{"formula": "a bilayer of α-In2Se3-type In2S3 (fourfold side down) sliding from AbBcA BcCaB to AbBcA CaAbC stacking", "case": "sites lettered from the bottom, anions in capitals", "xc": "r2SCAN+rVV10", "remark": "not checked against measurements; rough, as the gap is nearly or fully closed; a layer's own planes slip at some shifts, so it may keep its form only by symmetry", "change in the electrostatic potential step (vacuum above minus below) [mV]": -3.6, "switchable 2D polarization (half the magnitude of the change in the vertical dipole per area) [pC/m]": 0.016, "interlayer binding energy (in AbBcA CaAbC stacking) [meV/Å²]": 15.98, "peak interlayer shear stress (out of AbBcA CaAbC stacking) [MPa]": 363}
{"formula": "180°-twisted (antiparallel) PtS2 bilayer whose stacking slides from AbC AcB to AbC BaC", "case": "at -4% biaxial strain, sites lettered from the bottom, anions in capitals", "xc": "HSE06-D3(BJ) on r2SCAN+rVV10 geometries", "remark": "not checked against measurements", "change in the electrostatic potential step (vacuum above minus below) [mV]": -144.9, "switchable 2D polarization (half the magnitude of the change in the vertical dipole per area) [pC/m]": 0.641}
{"formula": "180°-twisted (antiparallel) HfSe2 bilayer whose stacking slides from AbC AcB to AbC BaC", "case": "at -2% biaxial strain, sites lettered from the bottom, anions in capitals", "xc": "optB86b-vdW", "remark": "not checked against measurements; rough, as the gap is nearly or fully closed", "change in the electrostatic potential step (vacuum above minus below) [mV]": -185.2, "switchable 2D polarization (half the magnitude of the change in the vertical dipole per area) [pC/m]": 0.820}
{"formula": "180°-twisted (antiparallel) SnSe2 bilayer whose stacking slides from AbC AcB to AbC BaC", "case": "under a vertical pressure of 8 GPa, sites lettered from the bottom, anions in capitals", "xc": "HSE06-D3(BJ) on r2SCAN+rVV10 geometries", "remark": "not checked against measurements", "change in the electrostatic potential step (vacuum above minus below) [mV]": -170.6, "switchable 2D polarization (half the magnitude of the change in the vertical dipole per area) [pC/m]": 0.755}
{"formula": "parallel-oriented BN bilayer during a lateral shift of its top layer from Ab Bc to Ab Ca stacking", "case": "under a vertical pressure of 2 GPa, sites lettered from the bottom, anions in capitals", "xc": "HSE06-D3(BJ) on r2SCAN+rVV10 geometries", "remark": "not checked against measurements", "change in the electrostatic potential step (vacuum above minus below) [mV]": -321.8, "switchable 2D polarization (half the magnitude of the change in the vertical dipole per area) [pC/m]": 1.425}
{"formula": "antiparallel bilayer of HfSe2 on GaSe sliding from AbbA BaC to AbbA CbA stacking", "case": "sites lettered from the bottom, anions in capitals, strained to a common lattice", "xc": "HSE06-D3(BJ) on r2SCAN+rVV10 geometries", "remark": "not checked against measurements", "change in the electrostatic potential step (vacuum above minus below) [mV]": -26.8, "switchable 2D polarization (half the magnitude of the change in the vertical dipole per area) [pC/m]": 0.119}
{"formula": "bilayer of WSSe (S-W-Se from the bottom) on MoSSe (Se-Mo-S from the bottom) sliding from AbA BaB to AbA CbC stacking", "case": "sites lettered from the bottom, anions in capitals, strained to a common lattice", "xc": "HSE06-D3(BJ) on r2SCAN+rVV10 geometries", "remark": "not checked against measurements", "change in the electrostatic potential step (vacuum above minus below) [mV]": 1.2, "switchable 2D polarization (half the magnitude of the change in the vertical dipole per area) [pC/m]": 0.005}
{"formula": "180°-twisted (antiparallel) ZrSe2 bilayer whose stacking slides from AbC AcB to AbC BaC", "case": "at -2% biaxial strain, sites lettered from the bottom, anions in capitals", "xc": "HSE06-D3(BJ) on r2SCAN+rVV10 geometries", "remark": "not checked against measurements", "change in the electrostatic potential step (vacuum above minus below) [mV]": -137.8, "switchable 2D polarization (half the magnitude of the change in the vertical dipole per area) [pC/m]": 0.610}
{"formula": "bilayer of α-In2Se3 (fourfold side down) sliding from AbBcA BaAcB to AbBcA CbBaC stacking", "case": "sites lettered from the bottom, anions in capitals", "xc": "DFT-LDA", "remark": "not checked against measurements; rough, as the gap is nearly or fully closed; a layer's own planes slip at some shifts, so it may keep its form only by symmetry", "change in the electrostatic potential step (vacuum above minus below) [mV]": -49.9, "switchable 2D polarization (half the magnitude of the change in the vertical dipole per area) [pC/m]": 0.221, "peak interlayer shear stress (out of AbBcA CbBaC stacking) [MPa]": 408}
{"formula": "an antiparallel bilayer of SnS2 sliding from AbC AcB to AbC BaC stacking", "case": "sites lettered from the bottom, anions in capitals", "xc": "HSE06-D3(BJ) on r2SCAN+rVV10 geometries", "remark": "not checked against measurements", "change in the electrostatic potential step (vacuum above minus below) [mV]": -11.3, "switchable 2D polarization (half the magnitude of the change in the vertical dipole per area) [pC/m]": 0.050}
{"formula": "untwisted (0°) bilayer GaSe under in-plane interlayer translation from AbbA BccB to AbbA CaaC", "case": "sites lettered from the bottom, anions in capitals", "xc": "r2SCAN+rVV10", "remark": "not checked against measurements", "change in the electrostatic potential step (vacuum above minus below) [mV]": 35.4, "switchable 2D polarization (half the magnitude of the change in the vertical dipole per area) [pC/m]": 0.157, "interlayer binding energy [meV/Å²]": 14.80, "sliding barrier [meV per unit cell]": 13.75, "sliding barrier per area [meV/Å²]": 1.129, "2D elastic constant C11 of one layer [N/m]": 84.3}